Task: estimate the DFT-r2SCAN result for AuAlS2 (I-42d).
Answer: formation energy -0.71 eV/atom

Q: What does DFT-r2SCAN give for KAlS2 (I4/mcm)?
A: The volume is 23.0 Å³/atom.

Task: estimate the DFT-HSE06 result for Zn₂OsH₆ (R-3, rhombohedral).
Answer: computed least direct gap 4.50 eV

Q: What does PBE give for TiN on nitride planes Al·Al·Al·Al·Al·Al·Al·Al·Ga·Ga on GaN at −1% strain, In in channel plane 2 (remark: planes in order from the GaN)?
A: The sheet density is 17.7 10¹²/cm², the mean barrier height is 1.78 eV, the least buckling of a nitride plane is 0.59 Å, the depth of the electron gas is 3.82 Å and the subband splitting is 0.909 eV.